First-principles data

With DFT (PBEsol), we obtain for O10Ta3V (Pm, #6) a hole effective mass mh* harmonically averaged over directions of 1.827 mₑ.

Calculations on BaSrZr2O6 (P4/mmm) (+1.5% biaxial strain in the (001) plane, other dimensions held) with DFT (PBEsol) yield an effective mass of electrons of 0.50 mₑ.

With DFT (PBEsol), we obtain for HgS2Zn (P3m1, #156) a V/N of 22.2 Å³/atom.

With DFT (PBEsol), we obtain for CoRu2 (P-3m1, #164) an electronic density of states near the Fermi level (within about 0.2 eV) of 0.969 states/eV per atom, a spin polarization P close to the Fermi level of -6.81 %, a largest on-site spin moment of 1.355 μ_B, a ħω_p (directional average) of 6.699 eV, an in-plane Drude plasma frequency of 7.011 eV and a c-axis Drude plasma frequency of 6.027 eV.